Simulation summary

* surface-bound SiClI₂ on PtSi (011) in the b < a < c axis setting, Si-terminated: rev-vdW-DF2 (remark: a bond is so stretched that an adsorbate may be little more than its pieces) shortest Cl-Si distance (adsorbate Cl, surface Si) 2.16 Å, shortest Si-Pt distance (adsorbate Si, surface Pt) 2.40 Å, shortest I-Si distance (adsorbate I, surface Si) 2.53 Å, length of the Cl–Si bond in the adsorbed state 2.71 Å, length of the Si–I bond in the adsorbed state 2.92 Å
* AlMe2Cl adsorbed on dried amorphous SiO2, with strained, exposed Si and 1.4 free OH per nm², adsorbed as the whole molecule, 0.69 per square nanometre: r2SCAN+rVV10 (remark: one small patch, and a learned potential made the glass; the surface is metastable, as it has a lower form; at best metastable, as a reacted form is lower in r2SCAN+rVV10) shortest adsorbate–surface Cl–Si distance 2.19 Å, shortest adsorbate–surface Al–O distance 1.82 Å, largest change in aluminum-chlorine bond length on adsorption 0.229 Å
* Cl adsorbed on the Si-terminated (112) surface of tetragonal MoSi₂ with 7.3 preadsorbed N atoms per nm², surface cell area 1.24 nm²: rev-vdW-DF2 (remark: the surface itself rearranges; the layer has a lower arrangement that the search missed; may include a further rebuilding of the surface) shortest Cl-Si distance (adsorbate Cl, surface Si) 2.07 Å
* Cl(ads) on Si-precovered, Si-terminated C54-TiSi₂(111) (13.2 Si adatoms per nm²), surface cell area 1.36 nm²: rev-vdW-DF2 (remark: the surface itself rearranges; an adsorbed state may be short-lived; the search may have missed a lower arrangement of the layer) shortest Cl-Si distance (adsorbate Cl, surface Si) 2.10 Å
* Cl₂ on unpassivated CoSi₂(111), Si-Co-Si trilayer-terminated, coverage 0.91 per nm², reacted: split into 2 × Cl (on Co and Si), 1 Cl-Cl bond opened: rev-vdW-DF2 shortest adsorbate–surface Cl–Si distance 2.18 Å
* atomic Cl adsorbed on bare NiSi(010), in the setting Pnma, whose b is the shortest axis, coverage of 0.89 × 10¹⁴ cm⁻²: r2SCAN+rVV10 (remark: the thin slab distorts; the surface is metastable, as it has a lower form) shortest adsorbate–surface Cl–Si distance 2.09 Å
* atomic Cl adsorbed on Si-terminated MnP-type RhSi(011) (axes b < a < c): rev-vdW-DF2 shortest Cl-Si distance (adsorbate Cl, surface Si) 2.10 Å